DFT results

[RPBE//rev-vdW-DF2] reaction Mo(CH2CHCH2)Cp(CO)2* + O* → MoCp(CO)2* + CH2CH(CH2)O* on Mo(321) (remark: an adsorbate's ring lies on the surface, and has nearly left its metal; the path may rise further; the barrier may be far too high, as the path may not begin at the reactant's lowest pose; only an estimate, as no saddle converged): energy barrier measured from the isolated adsorbed reactants = 1.54 eV
[optB88-vdW//rev-vdW-DF2] AlH(CH3) on Al/Rh-terminated RhAl(110) with 5.9 preadsorbed Cl atoms/nm², surface cell area 1.01 nm² (remark: the same calculation in rev-vdW-DF2 missed its lab check on clean surfaces): reaction energy for formation from Al(s) and CH4(g) = -1.47 eV
[TASK] C at an interstitial site near the interface between (11-20)-oriented 4H-SiC and its SiO2 overlayer, depth 0.7 Å on the 4H-SiC side of interface 2, 1-C/3-Si bonded at q = +2, 1-C/3-Si bonded at q = -2 (remark: one site in one model; includes a wider rearrangement of the stack; the defect moves or rebonds away from this site; its depth differs with its charge; the same calculation in HSE06 missed its lab check): ε(+1/0) − E_VBM, 4H-SiC = 1.28 eV
[RPBE on rescaled rev-vdW-DF2 geometries] inward diffusion of Si at the N-terminated ε-TaN(10-11) surface, silicon at 1.2 atoms/nm², surface-to-subsurface, from the lowest-energy surface site to the lowest-energy site 2.15–4.3 Å deep (remark: not checked against measurements; the saddle leads to a state with a displaced host atom): effective barrier for the overall process, ZPE not included = 8.11 eV
[r2SCAN + T-matrix] zinc-blende InAs, Br on As's site, charge +2 (remark: not checked against measurements; the defect's scattering is probably a little low; a charged defect's resonance can depend on the cell's size; the host's gap nearly or wholly closes in this functional): minimum resonant phonon-scattering frequency, sharp or broad, from the phase shifts δ(ω) = 2.5 THz
[PBEsol on rescaled r2SCAN geometries (VASP)] Ag (Fm-3m), Zr on Ag's site at the coherent twin boundary on (111) (remark: not checked against measurements): segregation energy at the site closest to the fault plane (negative = bound) = 0.034 eV, segregation energy at the lowest-energy site near the fault (negative = bound) = -0.001 eV
[scalar-relativistic r2SCAN] Tc + Re system (two neutral atoms in free space), μ < 0 if Re is δ−, lowest-energy electronic solution found: electric dipole moment at an internuclear distance of 1.4 Å = -0.42 D, electric dipole moment at an internuclear distance of 1.5 Å = -0.29 D, electric dipole moment at an internuclear distance of 1.6 Å = -0.40 D, electric dipole moment at an internuclear distance of 1.8 Å = -0.78 D, electric dipole moment at an internuclear distance of 2 Å = -0.20 D
[r2SCAN+rVV10] wurtzite-structure AlN containing 16.7 at.% indium and 16.7 at.% lanthanum relative to total cations, σ = 0, single SQS configuration, Al32In8La8N48 (remark: this method missed its lab check): ordinary component of the high-frequency dielectric tensor, E ⊥ c = 5.55, optical dielectric constant along the c-axis = 5.65